Calculations on the reaction O-H* + SiH3(NiPr2) → O-SiH3* + HNiPr2 (first ligand exchange) on Si(111), with one OH on each top Si atom (computational cell spanning 1.15 nm^2) with r2SCAN+rVV10 yield a length of the newly formed Si–O bond in the product of 1.62 angstrom.
Calculations on the etch step (*NH)(*O)Si(OH)2 + H2O(g) → (*NH)Si(OH)3 + *OH (H2O breaking the Si-O back bond; once the site has reacted with 1 H2O) on amorphous Si2N2O terminated with 1.7 NH2, 3.4 OH and 3.4 NH groups per nm² (Si site with initial Si-O bond lengths of 1.62, 1.63 and 1.66 Å and Si-N of 1.71 Å, cleavage of the 1.66 Å bond, 1.18 nm² surface cell) with r2SCAN+rVV10 (remark: its edge-sharing tetrahedra may be unusually reactive; one patch of a glass that a learned potential made; one site of one small amorphous model; the surface is metastable, as it has a lower form) yield a length of the newly formed Si–O bond in the product of 1.64 angstrom and a length of the newly formed O–H bond in the product of 0.97 angstrom.
With r2SCAN+rVV10, we obtain for the etch step (*CH2)2(*O)SiF + H2O(g) → (*CH2)2SiF(OH) + *OH (H2O breaking the Si-O back bond; CH2 in place of two of the site's O neighbours) on hydroxylated (101) face of α-cristobalite (SiO2) bearing 4.9 Q³ silanols per nm² (lateral cell size: 1.63 nm²) a length of the newly formed Si–O bond in the product of 1.68 angstrom and a length of the newly formed O–H bond in the product of 0.97 angstrom.
Calculations on the reaction O-H* + SiH(NMe2)3 → O-SiH(NMe2)2* + HNMe2 (first ligand exchange) on hydroxylated m-HfO2(001) (7.6 bridging OH nm⁻²) (computational cell spanning 1.06 nm^2) with r2SCAN+rVV10 yield a length of the newly formed Si–O bond in the product of 1.67 angstrom.
With r2SCAN+rVV10, we obtain for the etch step (*N)2(*NH)Si(OH) + H2O(g) + H2O(g) → (*N)2Si(OH)2···*NH2 + H2O(g) (H2O adding across the Si-N back bond (to *NH), with a second H2O as the proton's relay) on β-Si3N4(0001) with 6.0 × 10¹⁴ OH/cm² and 6.0 × 10¹⁴ NH/cm² (lateral cell size: 1.50 nm²) (remark: the surface is metastable, as it has a lower form) a length of the newly formed Si–O bond in the product of 1.75 angstrom and a length of the newly formed N–H bond in the product of 1.03 angstrom.